| crystal | system | theory | remark | C_Q(¹¹⁵In) [MHz] | EFG tensor asymmetry |
|---|---|---|---|---|---|
| a-InGaZnO$_{4}$ (low density, 4.75 g/cc) | In atom (bonded to 5 O; 2.97 Å from the defect) at an O vacancy (charge +2; the missing O was bonded to 1 Ga and 2 Zn; nearest metals Ga at 2.5 Å, Zn at 2.8 Å, Zn at 2.9 Å, In at 3.0 Å and Ga at 3.7 Å) | r2SCAN | such values missed their lab check, which had only other elements; a learned potential made the glass | -182 | 0.74 |